PBEsol on rescaled r2SCAN geometries gives mode I cleavage on (01-12) in SiO2 in P3_121, #152 (α-quartz structure, cleaved between atomic planes 0.23 Å apart, O-terminated on one side and Si-terminated on the other) (remark: not checked against measurements; a lower magnetic state may have been missed; may depend on the slab's thickness; the slab may have begun to change phase, so it may depend on the thickness; the clean faces are a reconstruction, which may need heat to form; the indices depend on the axes' setting, which may be turned 180° about c from the usual one) a work of cleavage into two relaxed (1×1) surfaces of 2.31 J m-2. r2SCAN+rVV10 gives a free-standing (210) slab of antipolar orthorhombic (Pbca) Hf0.5Zr0.5O2 with 8 cation layers (indexing cell: 10.0 × 5.2 × 5.1 Å, cation order: alternating Hf/Zr planes, H2O coverage: 3 per 73 Å² cell on each face) (remark: not checked against measurements; sensitive to the arrangement of H) an effective coordination number CN_eff for cation plane 1, starting from the termination with the higher vacuum level of 6.0, an effective coordination number CN_eff for cation plane 2, starting from the termination with the higher vacuum level of 6.8, an effective coordination number CN_eff for cation plane 3, starting from the termination with the higher vacuum level of 6.8, an effective coordination number CN_eff for cation plane 4, starting from the termination with the higher vacuum level of 6.8, an effective coordination number CN_eff for cation plane 5, starting from the termination with the higher vacuum level of 6.8 and an effective coordination number CN_eff for cation plane 6, starting from the termination with the higher vacuum level of 6.8. HISS gives a C dangling bond (backed by three Si, a C adatom over a second-layer C) with added F near the interface of nitrided SiO2 on the polar faces of 4H-SiC (0.4 Å deep in nitrided amorphous SiO2, counted from interface 1 (Si face (0001) of 4H-SiC)) (remark: one site in one model; a lower structure may be missing; the same calculation in HSE06 missed its lab check) a trap energy ET − EV for the +2/0 transition, with EV of 4H-SiC of 0.26 eV. r2SCAN+rVV10 gives the reaction Ge-Se + HCl → Ge-Cl + H-Se of one molecule with one Ge-Se bond in GeSe with an amorphous structure (for one 2.41 Å bond between the attacked Ge (bound to 1 Se, 3 Ge) and the leaving Se (bound to 2 Ge, bond angle 113°), selected for a low-energy transition state) (remark: a learned potential made the glass) a zero-point energy correction to the pre-reaction complex energy (relative to the free gas and the empty glass) of 0.04 eV. r2SCAN+rVV10 predicts that CF4 adsorbed on Ge(100)-(2×1), with one H on each dimer atom (coverage 0.78 per nm², intact) (remark: not checked against measurements) has an adsorption energy, negative when adsorption is favourable of -0.19 eV. harmonic transition-state theory on rev-vdW-DF2 predicts that the elementary step Al(CH3)2Cl* → Al(CH3)Cl* + CH3* on Al3Sc(111) (Al/Sc termination) precovered with 3.0 Cp per nm² (simulation cell of 2.03 nm² in the surface plane) (remark: this method missed its lab check on clean surfaces' barriers; the surface itself rearranges; may include a further rebuilding of the surface; any barrier to entering the layer is left out; may be too fast, as any rise to the separated fragments isn't counted) has a base-10 logarithm of the reaction probability per incident gas molecule at 300 °C, if not blocked by the layer of -6.6. r2SCAN+rVV10//rev-vdW-DF2 predicts that Si2H6* → SiH3SiH2* + H* on Rh(111) with 2.5 Me-amd per nm² (1.57 nm² cell, Me-amd: N,N'-dimethylacetamidinate) (remark: the same calculation in rev-vdW-DF2 missed its lab check on clean surfaces' barriers; an adsorbate has partly split; the saddle has no imaginary mode on a rigid slab; the saddle is mainly another motion than the bond's breaking; the slab's lower magnetic state isn't used; further bonds break past the saddle) has a reverse Ea relative to isolated adsorbed products of 5.29 eV. harmonic transition-state theory on rev-vdW-DF2 gives the dissociation of adsorbed Si3H8 into adsorbed SiH3SiH2 and SiH3 on Si-terminated NiSi2(111) with 8.7 preadsorbed Cl atoms per nm² (simulation cell of 1.15 nm² in the surface plane) (remark: this method missed its lab check on clean surfaces' barriers; the surface itself rearranges; the layer rearranges into a higher form than its reference, and a lower one may exist; an adsorbed state may be short-lived; no saddle, and the path may rise further) a log10 of the reverse rate constant in s⁻¹ at 300 °C, per site at unit coverages of 4.2.